Calculated properties

r²SCAN+rVV10 predicts that Sn$_2$NpK$_3$Se$_6$ (C2/m, #12) has a formation enthalpy of -1.18 eV/atom.
r²SCAN predicts that VFeIrGa (F-43m) has an orbital-resolved DOS at E$_F$ for V 3d (eV⁻¹ per V atom) of 0.50, an orbital-resolved DOS at E$_F$ for Fe 3d (eV⁻¹ per Fe atom) of 0.52, an orbital-resolved DOS at E$_F$ for Ir 5d (eV⁻¹ per Ir atom) of 0.27, an orbital-resolved DOS at E$_F$ for Ga 4s (eV⁻¹ per Ga atom) of 0.011 and an orbital-resolved DOS at E$_F$ for Ga 4p (eV⁻¹ per Ga atom) of 0.12.
r²SCAN+rVV10 shifted to the HSE06 gap gives C$_{30}$H$_{34}$O$_8$ (C2, #5) a static refractive index n(0) of 1.67, an electronic part of the relative permittivity (ε$_{el}$) of 2.80, a refractive index at 589 nm of 1.70, a birefringence Δn at long wavelengths of 0.147, a birefringence value (Δn) at λ = 589 nm of 0.164 and an Abbe number V$_d$ of 38.
r²SCAN+rVV10 predicts that C$_{18}$H$_{16}$N$_4$O (C2/c, #15) has a formation enthalpy of -0.06 eV/atom.
r²SCAN gives BiRh$_4$Sb$_{12}$ (Im$\bar{3}$, #204) a L* value of 79, a colour parameter a* of -1, a colour coordinate b* of -3 and a CIELAB chroma C* of 3.
r²SCAN+rVV10 gives Ti$_2$PdSe$_6$ (C2/m, #12) a volume-specific absorption cross-section σ$_{abs}$/V of a small sphere in H₂O (400–700 nm) of 12 μm²/μm³ and a volume-specific absorption cross-section σ$_{abs}$/V of a small sphere in H₂O (700–1350 nm) of 5.5 μm²/μm³.
r²SCAN+U gives PuLiRbCl$_5$ (C2/c, #15) a shortest Li–Cl bond length of 2.38 angstrom, a shortest Pu–Cl bond length of 2.72 angstrom and a shortest Rb–Cl bond length of 3.23 angstrom.
r²SCAN+U+rVV10 shifted to the HSE06 gap gives CsTlNiBr4 (P21/m) a refractive index along the b axis at 589 nm of 1.96, a n(589 nm) at 34° from the a axis of 1.97 and a n(589 nm) at 46° from c of 2.04.
HSE06 gives BaBe2Cl6 (C2/c) a calculated smallest direct band-gap energy E$_g$,dir of 6.31 eV and a calculated band gap in the presence of spin-orbit coupling of 6.23 eV.
r²SCAN gives Al$_3$CuPd$_{12}$ (P4/mmm, #123) an ω$_p$ of 4.09 eV, an rms electron group velocity at E$_F$ of 3.40 ×10⁵ m/s, an interconnect figure of merit ρλ of 12.2 ×10⁻¹⁶ Ω m², a lowest free-carrier plasma energy of 3.66 eV, a plasma frequency along the direction where it is highest of 4.30 eV and a product of bulk resistivity and mean free path (ρ$_{0λ}$) along the optimal axis of 11.1 ×10⁻¹⁶ Ω m².
r²SCAN+rVV10 gives Cs5I3Br2 (C2/m) an atomic volume of 52.4 Å^3/atom.
r²SCAN gives ordered CoGa$_{0.5}$Al$_{0.5}$ (P4/mmm, #123) a reflectance at 450 nm of 42 %, a reflectance at 550 nm of 46 %, a reflectance at 633 nm of 49 % and a reflectance at 650 nm of 50 %.
r²SCAN predicts that ZnPtCoMn (F$\bar{4}$3m, #216) has a bare conduction-electron plasma energy E$_p$ of 4.20 eV, a lowest plasmon frequency of 14.16 eV, a solar absorptance α$_s$ (opaque) of 41 %, a luminous transmittance T$_{lum}$ for a 10 nm thin film of 21 % and a mean interband ε″ (800–2500 nm) of 31.
HSE06 gives NaAgC$_2$N$_2$ (C2/c, #15) a calculated bandgap of 3.71 eV.
r²SCAN predicts that the 193Ir Mössbauer spectrum of Ir$_5$CoSc$_2$B$_2$ (P4/mbm, #127) has a mean IS (vs. metallic Ir) of 0.06 mm/s.
r²SCAN gives La4Ir3 (I-43d) a reflectance at 450 nm of 58 %, a reflectance at 550 nm of 50 %, a reflectance at 633 nm of 50 % and a reflectance at 650 nm of 51 %.